Computed values

1. Pb3SSeSnTe2 in Pm: hybrid DFT (HSE06) (remark: doubtful: it includes the strain energy of another functional's geometry) ΔH_mix relative to SnPb3STe3 (Pmm2) and SnPb3SSe3 (Pmm2) -0.145 meV/atom